Simulation summary

Co2 Hf1 Sb2 Ti1 [No. 160]; DFT-PBEsol; c13 104.2 GPa; c33 259.7 GPa; c44 91.91 GPa; Poisson's ratio (Voigt–Reuss–Hill average) 0.268
Cd1 Mg1 O4 Zn2 [No. 156]; DFT-PBE; c13 88.99 GPa; c33 185.5 GPa; c44 25.95 GPa; Poisson's ratio (Voigt–Reuss–Hill average) 0.372; polycrystalline longitudinal elastic wave velocity vl 5.540 km/s; speed of sound (shear waves, polycrystal) 2.501 km/s
C2 Nb1 Sc1 [No. 166]; DFT-PBE; c13 120.3 GPa; c33 417.8 GPa; c44 166.5 GPa
Cd1 Pt1 Y1 [No. 107]; DFT-PBEsol; c13 81.64 GPa; c33 144.7 GPa; c44 30.93 GPa; Poisson's ratio (Voigt–Reuss–Hill average) 0.351; polycrystalline longitudinal elastic wave velocity vl 3.703 km/s; speed of sound (shear waves, polycrystal) 1.775 km/s
Al1 In1 O3 [No. 161]; DFT (LDA); c13 101.8 GPa; c33 263.8 GPa; c44 101.0 GPa
NaScPd2 [P4/mmm]; DFT-PBE; c13 37.48 GPa; c33 62.05 GPa; c44 26.61 GPa; Poisson's ratio (Voigt–Reuss–Hill average) 0.307; polycrystalline longitudinal elastic wave velocity vl 3.611 km/s; speed of sound (shear waves, polycrystal) 1.905 km/s
Al1 Ga3 In2 N6 [No. 156]; DFT-PBEsol; c13 93.26 GPa; c33 345.1 GPa; c44 67.53 GPa
PtBi2 (platinum dibismuthide) [No. 139]; DFT-PBEsol; c13 46.52 GPa; c33 76.08 GPa; c44 21.27 GPa; Poisson's ratio (Voigt–Reuss–Hill average) 0.376; polycrystalline longitudinal elastic wave velocity vl 2.509 km/s; speed of sound (shear waves, polycrystal) 1.118 km/s
ScAlO3 [R3c]; DFT-PBE; c13 90.33 GPa; c33 249.3 GPa; c44 95.57 GPa; Poisson's ratio (Voigt–Reuss–Hill average) 0.268; polycrystalline longitudinal elastic wave velocity vl 8.846 km/s; speed of sound (shear waves, polycrystal) 4.978 km/s [measured: ScAlO3 (Pnma): longitudinal speed of sound 9.25 km/s (polycrystal, bulk density 4.15 g/cm3); ScAlO3 (perovskite, Pnma): transverse speed of sound 5.72 km/s (isotropic aggregate value)]
As2 Ga2 In1 P1 [No. 119]; DFT-PBEsol; c13 50.73 GPa; c33 104.8 GPa; c44 47.31 GPa
Ga5PAs4 [R3m]; DFT-PBE; c13 28.03 GPa; c33 135.3 GPa; c44 37.81 GPa; Poisson's ratio (Voigt–Reuss–Hill average) 0.227; empirically predicted hardness HV 6.413 GPa; polycrystalline longitudinal elastic wave velocity vl 4.966 km/s
Li2 Nb1 O6 Ta1 [No. 148]; DFT-PBE; c13 97.88 GPa; c33 275.6 GPa; c44 111.0 GPa; Poisson's ratio (Voigt–Reuss–Hill average) 0.220; polycrystalline longitudinal elastic wave velocity vl 6.841 km/s; speed of sound (shear waves, polycrystal) 4.097 km/s
Al1 N2 Ti1 [No. 156]; DFT-PBEsol; c13 132.4 GPa; c33 315.1 GPa; c44 76.33 GPa; Poisson's ratio (Voigt–Reuss–Hill average) 0.307; polycrystalline longitudinal elastic wave velocity vl 9.159 km/s; speed of sound (shear waves, polycrystal) 4.830 km/s
C2 Hf1 Si1 [No. 156]; DFT-PBEsol; c13 109.5 GPa; c33 346.6 GPa; c44 2.85 GPa
Cd1 Hg1 I4 [No. 115]; PBE+D3; c13 10.26 GPa; c33 15.92 GPa; c44 6.87 GPa
Au2 Ge1 Sc2 Sn1 [No. 115]; DFT-PBEsol; c13 82.34 GPa; c33 149.1 GPa; c44 59.90 GPa; Poisson's ratio (Voigt–Reuss–Hill average) 0.303
FeCoNi [I4mm]; DFT-PBEsol; c13 163.8 GPa; c33 295.9 GPa; c44 120.9 GPa; largest single-site spin moment (m_max) 2.494 μ_B; Poisson's ratio (Voigt–Reuss–Hill average) 0.331 [measured: FeCoNi (Fm-3m): Poisson's ratio 0.35 (polycrystal)]
Ag1 Cu1 Ti2 [No. 99]; DFT-PBEsol; c13 118.2 GPa; c33 183.6 GPa; c44 92.42 GPa
TaMoC2 [P-6m2]; DFT (LDA); c13 176.4 GPa; c33 855.6 GPa; c44 175.7 GPa
Ge3 N8 Si3 [No. 146]; DFT-PBEsol; c13 114.3 GPa; c33 468.0 GPa; c44 105.8 GPa
Ag1 Al2 Ti1 [No. 123]; DFT-PBEsol; c13 104.9 GPa; c33 137.1 GPa; c44 78.74 GPa; Poisson's ratio (Voigt–Reuss–Hill average) 0.313; polycrystalline longitudinal elastic wave velocity vl 5.799 km/s; speed of sound (shear waves, polycrystal) 3.023 km/s
Pb4SSeTe2 [R3m]; DFT (LDA); c13 42.87 GPa; c33 75.39 GPa; c44 51.18 GPa; Poisson's ratio (Voigt–Reuss–Hill average) 0.263
As1 In2 Sb1 [No. 156]; DFT-PBE (remark: doubtful); c13 21.39 GPa; c33 84.71 GPa; c44 17.37 GPa
Fe1 Mn1 Ni1 [No. 156]; DFT-PBEsol; c13 130.4 GPa; c33 547.8 GPa; c44 115.6 GPa; Poisson's ratio (Voigt–Reuss–Hill average) 0.282; polycrystalline longitudinal elastic wave velocity vl 7.137 km/s; speed of sound (shear waves, polycrystal) 3.932 km/s
Ru1 Ta2 W1 [No. 123]; DFT-PBEsol; c13 175.0 GPa; c33 451.2 GPa; c44 97.58 GPa; Poisson's ratio (Voigt–Reuss–Hill average) 0.324; polycrystalline longitudinal elastic wave velocity vl 4.970 km/s; speed of sound (shear waves, polycrystal) 2.537 km/s
Ca1 I6 La1 Na1 [No. 149]; DFT-PBE; c13 12.77 GPa; c33 23.49 GPa; c44 9.40 GPa
In2 S1 Se1 [No. 164]; PBE+D3(BJ); c13 13.95 GPa; c33 40.21 GPa; c44 9.89 GPa; Poisson's ratio (Voigt–Reuss–Hill average) 0.276
Ag1 Li2 [No. 160]; DFT-PBE; c13 14.86 GPa; c33 53.30 GPa; c44 7.79 GPa; Poisson's ratio (Voigt–Reuss–Hill average) 0.358; polycrystalline longitudinal elastic wave velocity vl 3.386 km/s; speed of sound (shear waves, polycrystal) 1.594 km/s
LaY2AlO6 [R3]; DFT-PBEsol; c13 99.53 GPa; c33 171.8 GPa; c44 55.37 GPa; Poisson's ratio (Voigt–Reuss–Hill average) 0.336
Bi2 Ge1 Sb2 Te7 [No. 156]; rev-vdW-DF2; c13 24.89 GPa; c33 45.87 GPa; c44 31.69 GPa
Be1 S3 Se1 Zn3 [No. 160]; DFT-PBEsol; c13 46.77 GPa; c33 155.7 GPa; c44 31.39 GPa
Al4 As1 P3 [No. 160]; DFT-PBE; c13 39.56 GPa; c33 156.5 GPa; c44 39.85 GPa; Poisson's ratio (Voigt–Reuss–Hill average) 0.259; empirically predicted hardness HV 6.824 GPa; polycrystalline longitudinal elastic wave velocity vl 7.221 km/s